According to PBE0-D3(BJ) on r²SCAN+rVV10 geometries, the reaction Si-O + NH3 → Si-NH2 + H-O of one molecule with one Si-O bond in CaMgSi2O6 in the amorphous state (at one 1.62 Å bond picked for a low transition state, with the attacked Si bonded to 4 O, and the leaving O to 1 Si, 2 Mg and 1 Ca at angles of 77°, 96° and 147° to the bond) (remark: a learned potential made the glass; the highest of 3 saddles; the attacked bond doesn't fully break) has a theoretical supercell bandgap at the Γ point in the transition state of 4.75 eV. According to PBEsol ΔSCF on r²SCAN+rVV10 geometries, an O atom (bonded to 3 Mo of the surface; one of 2 alike) of reacted SO2 (split into 2 × O (on Mo) and S (on Mo)) on bare Mo(110) (coverage 0.89 per nm²) (remark: other products may be lower) has an O 1s binding energy (referenced to the Fermi level, calibrated to one measured line) of 530.47 eV. According to HISS, a regular Si-O bond near the Hf0.5Zr0.5O2(100) (orthorhombic)/SiO2 (amorphous) interface (0.1 Å into the amorphous SiO2 from interface 2, total charge 0, reaction: among the atoms of Si-O + H2, a step that breaks Si-O and H-H and forms Zr-O, Si-H and O-H) (remark: one path at one site in one model; not checked against measurements) has a reaction energy ΔE_r (E_FS − E_IS) of 1.85 eV. At the r²SCAN+rVV10 level, Ge_2O≡Ge dangling bond near the Ge(001)/GeO2 interface (0.9 Å into the Ge from interface 1, total charge 0, reaction: Ge• + HF → Ge-F + H) (remark: one path at one site in one model; a route with other bond changes is lower; an end point may not be fully relaxed; more than one step, with one saddle converged; the path dips below its start; not checked against measurements) shows an E_a,fwd of 1.55 eV.